DFT results

ScAlO3 in R3c, (01-12) surface | r2SCAN meta-GGA | E_surf 1.64 J/m2
cubic Cu4TiTe4(110) in P-43m | r2SCAN+rVV10 | E_surf 0.63 J/m2
tetragonal Ba7Bi3O2 in I4/mmm | r2SCAN+rVV10 | resistivity scaling figure of merit ρ0 × λ 52.5 10⁻¹⁶ Ω m² | best-axis ρλ product 40.6 10⁻¹⁶ Ω m² | ρλ figure of merit along the least favorable axis 126.5 10⁻¹⁶ Ω m² | spin polarization of the current (negative for minority spin) 0.00 %
monoclinic BaSn2S3 in P21/m | r2SCAN+rVV10 | bulk elastic modulus 35 GPa
monoclinic Sc5Zr4N10 in C2/m | r2SCAN meta-GGA | mass per unit volume 5.25 g/cc | formation energy ΔEcp relative to the most competing phases 45 meV/atom | energy of cohesion 6.77 eV atom⁻¹ | electronic density of states at the Fermi level N(EF) 0.12 per eV per atom
DyMg3 in Fm-3m | r2SCAN+rVV10 | shear elastic modulus 30 GPa | Young modulus 74 GPa
Hf6N in P-31m, (0001) surface | r2SCAN meta-GGA | E_surf 2.16 J/m2
orthorhombic ordered Hf0.5Ti0.5O2 in P21212 | r2SCANh | calculated Eg (direct) 4.04 eV | calculated band gap with SOC 4.03 eV | mass per unit volume 7.20 g/cc | formation energy ΔEcp relative to the most competing phases 47 meV/atom [expt.: Hf0.5Ti0.5O2 (Pbcn): density 7.21 g/cm³; Hf0.5Ti0.5O2 (orthorhombic, Pbcn): optical gap 3.42 eV (film, annealed, indirect allowed transition, XPS Hf:Ti 0.38:0.62, optical absorption)]